When HCOOH on Mo(321) with 9.0 preadsorbed CO per nm² (cell cross-section 1.11 nm^2) is calculated with rev-vdW-DF2 (remark: the surface itself rearranges; the layer has a lower arrangement that the search missed; the search may have missed a lower arrangement of the layer), the net Bader charge of the adsorbate is 0.03 e, the Δφ on adsorption is -0.58 eV and the highest harmonic vibrational frequency of the adsorbate is 3047 cm-1.
When Ir(100) with adsorbed OCFO is calculated with rev-vdW-DF2, the net Bader charge of the adsorbate is -0.53 e, the ΔWF on adsorption, 1.19 nm² per adsorbate is 0.03 eV and the highest harmonic vibrational frequency of the adsorbate is 1549 cm-1.
When CH₃CH₂I on acac-precovered Ru(0001) (2.5 acac/nm²) (1.59 nm² cell, acac: acetylacetonate) is calculated with rev-vdW-DF2, the net Bader charge of the adsorbate is 0.13 e, the Δφ on adsorption is 0.09 eV and the highest harmonic vibrational frequency of the adsorbate is 3035 cm-1.
We ran rev-vdW-DF2 on Rh(acac) adsorbed on Rh(100) (acac: acetylacetonate) and found that its net Bader charge of the adsorbate is -0.44 e, its ΔWF on adsorption, 1.16 nm² per adsorbate is -0.47 eV and its highest harmonic vibrational frequency of the adsorbate is 3043 cm-1.
We ran rev-vdW-DF2 on SiH₃N(CH₃)₂* on TaSi₂(10-12) (Si-terminated) with 7.9 Br per nm² pre-adsorbed (cell cross-section 1.53 nm^2) (remark: the surface itself rearranges; an adsorbed state may be short-lived; it may split as it lands; the layer has a lower arrangement that the search missed; may include a further rebuilding of the surface) and found that its net Bader charge of the adsorbate is 0.04 e, its Δφ on adsorption is -0.14 eV and its highest harmonic vibrational frequency of the adsorbate is 3001 cm-1.
When SiH3SiH2SiH2 adsorbed on Ni-terminated δ-Ni2Si(100) (axes b < a < c) precovered with 5.7 CO per nm² (1.05 nm² cell) is calculated with rev-vdW-DF2 (remark: the layer rearranges into a higher form than its reference, and a lower one may exist), the net Bader charge of the adsorbate is 0.44 e, the Δφ on adsorption is -0.25 eV and the highest harmonic vibrational frequency of the adsorbate is 2181 cm-1.
When TaI5 adsorbed on Al-terminated Al3Ta(110) precovered with 3.6 CH3CH(CH2)CH3 per nm² (1.4 nm² cell) is calculated with rev-vdW-DF2 (remark: the layer rearranges into a higher form than its reference, and a lower one may exist), the net Bader charge of the adsorbate is -0.12 e, the Δφ on adsorption is 0.25 eV and the highest harmonic vibrational frequency of the adsorbate is 210 cm-1.
When SiHCl₃ on Co/Si-terminated CoSi(100) + 3.2 Me-amd/nm² precoverage (1.56 nm² cell, Me-amd: N,N'-dimethylacetamidinate) is calculated with rev-vdW-DF2 (remark: the layer has a lower arrangement that the search missed), the net Bader charge of the adsorbate is -0.01 e, the Δφ on adsorption is 0.20 eV and the highest harmonic vibrational frequency of the adsorbate is 2240 cm-1.